{"compound": "La2Ru3Fe", "space_group": "R-3m", "system": "neutral Ru vacancy, 24-atom cell", "method": "optB86b-vdW", "density of states within about 0.4 eV of the Fermi energy [states/eV per atom]": 1.148, "spin polarisation near the Fermi level [%]": -20.45, "net spin magnetisation per cell [Bohr magnetons]": 9.494, "largest atomic spin magnetic moment [Bohr magnetons]": 2.284}
{"compound": "CuTiZrS4", "space_group": "Imma, no. 74", "system": "neutral Cu vacancy, supercell size: 28 atoms", "method": "DFT-r2SCAN", "density of states within about 0.4 eV of the Fermi energy [states/eV per atom]": 0.442}
{"compound": "Co2Ni3Pd3", "space_group": "P2/m", "method": "DFT-PBEsol", "density of states within about 0.4 eV of the Fermi energy [states/eV per atom]": 1.275, "spin polarisation near the Fermi level [%]": -59.17, "largest atomic spin magnetic moment [Bohr magnetons]": 1.843, "CoNi3–CoPd3 mixing energy (R-3m endmembers as reference) [meV per atom]": 33.15}
{"compound": "SrNiIn4", "space_group": "Cmcm, no. 63", "method": "DFT-PBEsol", "density of states within about 0.4 eV of the Fermi energy [states/eV per atom]": 0.407}